At the LAK on r2SCAN geometries level, a Zn atom (bonded to 3 O and 1 H; to 4 O without the defect; 1.75 Å from the defect) at interstitial H (charge -1; as H on metal; nearest metals Ga at 1.6 Å, Zn at 1.7 Å, In at 3.3 Å, Ga at 3.4 Å and In at 3.4 Å) in low-density non-crystalline InGaZnO4 (mass density 5.24 g/cm³) (remark: such values missed their lab check; a learned potential made the glass; usually not the lowest form at this charge) shows an electric quadrupole interaction constant C_Q(⁶⁷Zn) of -20.7 MHz. At the r2SCAN level, a Zn atom (bonded to 5 O at 1.88 to 2.48 Å) in amorphous mixed oxide of indium, gallium and zinc in the atomic proportions 1:2:1 (no defects, quench #1) (remark: such values missed their lab check; a learned potential made the glass) shows an electric quadrupole interaction constant C_Q(⁶⁷Zn) of 31.9 MHz and an asymmetry η_Q of the quadrupole coupling tensor of 0.20. At the HSE06 on r2SCAN geometries level, a Zn atom (bonded to 4 O at 1.86 to 2.06 Å) in a-Ga-Zn-O (cation ratio Ga:Zn = 1:5) (no defects, quench #2) (remark: such values missed their lab check; a learned potential made the glass) shows an electric quadrupole interaction constant C_Q(⁶⁷Zn) of 27.4 MHz. At the r2SCAN level, a Zn atom (bonded to 3 O; to 4 O without the defect; 1.61 Å from the defect) at an O vacancy (charge 0; the missing O was bonded to 1 Ga and 2 Zn; nearest metals Ga at 1.5 Å, Zn at 1.6 Å, Zn at 2.0 Å, Zn at 3.5 Å and Zn at 3.6 Å) in amorphous mixed oxide of indium, gallium and zinc in the atomic proportions 1:1:2 (remark: such values missed their lab check; a learned potential made the glass) shows an electric quadrupole interaction constant C_Q(⁶⁷Zn) of 18.0 MHz and an asymmetry η_Q of the quadrupole coupling tensor of 0.16.